Computed values

[DFT-r2SCAN] Mn3Ga4 (C2/m), (001) surface: E_surf = 1.17 J/m2
[r2SCAN+rVV10] CdAg2GeTe4 (I-42m): ΔEf = -0.17 eV per atom
[DFT-r2SCAN] copper vanadium selenide (Fmm2), (001) face: E_surf = 0.25 J/m2
[r2SCAN+rVV10] epsilon-cobalt monosilicide, (100) face, spin polarization neglected: E_surf = 2.42 J/m2
[an optimally tuned hybrid with spin-orbit coupling] tantalum pentoxide (I4_1/amd): calculated energy gap = 4.31 eV; vs measured: Ta2O5 (phase not stated): band gap 4.0 eV (approximate)
[r2SCAN+rVV10] Be2Zn2HgS5 (P2/c): ΔEf = -0.87 eV per atom
[DFT-r2SCAN] Pt2CsGe2 (I4/mmm): V/N = 25.3 Å³ per atom
[DFT-r2SCAN] hexagonal dinickel silicide, (11-20) face, spin polarization neglected: E_surf = 1.83 J/m2